Computed values

monoclinic HfO2 in P21/c, Cd on Hf's site, net spin 1 μB at charge +1 and 0 μB at charge 0
functional: HSE06 + one-dimensional multiphonon theory
remark: the same atoms are lower as another defect; the host also self-traps holes; from an extrapolated curve; near or past the s-wave limit, so it only shows fast capture; such values missed their lab check badly, and real capture can be far faster
direct multiphonon hole capture cross-section at 300 K, charge state 0: 1.1e-14 cm²
direct multiphonon hole capture cross-section at 150 K, charge state 0: 1.3e-14 cm²
direct multiphonon hole capture cross-section at 450 K, charge state 0: 1.1e-14 cm²
hole capture coefficient Cp at 300 K by direct multiphonon capture, initial charge state 0: 7.5e-08 cm³/s
Ea of the hole-capture cross-section σp(T) around 300 K (initial charge state q = 0): 0.00 eV

4H-SiC in P63mc, As on Si's site next to a vacancy of C, on the hexagonal site of Si and the quasi-cubic site of C, net spin 1 μB at charge 0 and 0 μB at charge -1
functional: r2SCAN + one-dimensional multiphonon theory with HSE06 coupling
remark: depends on where the coupling is taken; such values missed their lab check badly, and real capture can be far faster
direct multiphonon electron capture cross-section at 300 K, charge state 0: 3.7e-15 cm²